Computed values

- Br1 Cd1 Cl1 (#25): DFT (r2SCAN) (remark: doubtful: it includes the strain energy of another functional's geometry) energy of mixing from CdCl2 and CdBr2 in the P-4m2 structure 1.880 meV/atom